DFT results

hydroxylated α-Al2O3(0001) surface with 15.3 bridging OH groups per nm², Al atom (in CH4Al; bonded to H and C, and to 2 O of the surface) of reacted AlMe (turned into CH4Al (with H from the slab, on O)), surface concentration Γ = 0.73 nm⁻²
functional: PBEsol ΔSCF on r²SCAN+rVV10 geometries
remark: its lab check passed, but had no case like this; other products may be lower
ΔBE(Al 2p3/2) vs. the substrate peak: 0.07 eV

bare RuAl(110), surface Al atom (bonded to 6 Ru and Al, and to O of the adsorbate; 0.1 Å above the adsorbate-free surface's top heavy atom; one of 2 alike) beside intact adsorbed Si(OEt)4, coverage 1.00 per nm²
functional: PBEsol ΔSCF on r²SCAN+rVV10 geometries
remark: its lab check passed, but had no case like this; at best metastable, as a reacted form is lower
ΔBE(Al 2p3/2) vs. the substrate peak: 0.56 eV